First-principles data

Compound & Space group & System & Method & Remark & Effective mass of electrons [m_e] \\
\hline
Cd3Hg5O8 & P1 & at 8 GPa & r²SCAN+D3(BJ) & doubtful & 2.60 \\